spinel ZnIn2O4 (space group Fd-3m), N on O's site / r2SCAN with HSE06 band edges / transition level ε(+/0) measured from the VBM: 1.31 eV / transition level ε(+/0) measured down from the CBM: 1.64 eV / transition level ε(0/-) measured from the VBM: 2.06 eV / transition level ε(0/-) measured down from the CBM: 0.89 eV